Bi$_2$SeS$_2$ (space group Pnma, no. 62), (100) facet
functional: r2SCAN+rVV10
E$_{vac}$ − E$_{VBM}$: 5.6 eV

Ca2MoO5 (space group C2), (001) surface
functional: DFT (r2SCAN)
E$_{vac}$ − E$_{VBM}$: 5.5 eV

AgHgInS3 (space group C2221), (100) surface
functional: r2SCAN+rVV10
E$_{vac}$ − E$_{VBM}$: 5.8 eV

Ca$_2$OBr$_2$ (space group P2$_1$/m, no. 11), (001) facet
functional: DFT (r2SCAN)
E$_{vac}$ − E$_{VBM}$: 6.5 eV

Ca6Sn2NCl (space group Fm-3m), (111) surface
functional: DFT (r2SCAN)
E$_{vac}$ − E$_{VBM}$: 3.5 eV

(ClF$_4$)(BF$_4$) (space group Amm2, no. 38), (010) facet
functional: r2SCAN+rVV10
E$_{vac}$ − E$_{VBM}$: 9.6 eV

Al$_3$BS$_6$ (space group P2$_1$/c, no. 14), (011) facet
functional: DFT (r2SCAN)
E$_{vac}$ − E$_{VBM}$: 6.4 eV

BeTa$_2$SiO$_8$ (space group I-4m2, no. 119), (100) facet
functional: DFT (r2SCAN)
E$_{vac}$ − E$_{VBM}$: 7.8 eV

NaAcS$_2$ (space group I4$_1$/amd, no. 141), (001) facet
functional: r2SCAN+rVV10
E$_{vac}$ − E$_{VBM}$: 4.7 eV

HfTi$_3$O$_8$ (space group P-4m2, no. 115), (100) facet
functional: r2SCAN+rVV10
E$_{vac}$ − E$_{VBM}$: 7.4 eV

Os$_2$Ga$_5$Al (space group Cmm2, no. 35), (100) facet
functional: DFT (r2SCAN)
E$_{vac}$ − E$_{VBM}$: 4.5 eV

ScSbO3 (space group Pnma), (001) surface
functional: DFT (r2SCAN)
E$_{vac}$ − E$_{VBM}$: 5.4 eV

AcAs (space group Fm-3m, no. 225), (100) facet
functional: r2SCAN+rVV10
E$_{vac}$ − E$_{VBM}$: 3.7 eV

Cs$_2$Te$_2$S (space group Pnma, no. 62), (201) facet
functional: DFT (r2SCAN)
E$_{vac}$ − E$_{VBM}$: 4.0 eV

Cd$_3$Zn$_2$TeSe$_4$ (space group Imm2, no. 44), (100) facet
functional: r2SCAN+rVV10
E$_{vac}$ − E$_{VBM}$: 5.9 eV

ZnGa2GeN4 (space group Pmn21), (110) surface
functional: DFT (r2SCAN)
E$_{vac}$ − E$_{VBM}$: 5.9 eV

Cs$_2$BaW$_2$O$_8$ (space group C2/c, no. 15), (100) facet
functional: DFT (r2SCAN)
E$_{vac}$ − E$_{VBM}$: 5.4 eV

TlAgBi2Se4 (space group R-3m), (0001) surface
functional: r2SCAN+rVV10
E$_{vac}$ − E$_{VBM}$: 4.2 eV

Mg$_2$VO$_3$ (space group P-3m1, no. 164), (10-12) facet
functional: DFT (r2SCAN)
E$_{vac}$ − E$_{VBM}$: 1.8 eV

BaLa2GeTe2 (space group P-3m1), (01-12) surface
functional: DFT (r2SCAN)
E$_{vac}$ − E$_{VBM}$: 3.6 eV

Mg$_4$GeP$_4$ (space group P-43m, no. 215), (210) facet
functional: DFT (r2SCAN)
E$_{vac}$ − E$_{VBM}$: 4.9 eV

SrWMoO7 (space group P21/c), (001) surface
functional: DFT (r2SCAN)
E$_{vac}$ − E$_{VBM}$: 8.1 eV

xenotime-type scandium arsenate, (100) facet
functional: DFT (r2SCAN)
E$_{vac}$ − E$_{VBM}$: 8.0 eV

iron silicon sulfide (Fe$_2$SiS$_4$) (space group P-42m, no. 111), (100) facet
functional: DFT (r2SCAN)
E$_{vac}$ − E$_{VBM}$: 5.6 eV